Computed values

When manganese trifluoride (Pm-3m) is calculated with DFT-r2SCAN, the density of states within about 0.2 eV of the Fermi level is 0.132 states/eV per atom, the spin polarisation near the Fermi level is 100 % and the largest spin moment on one atom is 3.573 μB. In the lab, MnF3 (monoclinic, C2/c) shows an ordered moment of 4 μB (for Mn, 4.2 K).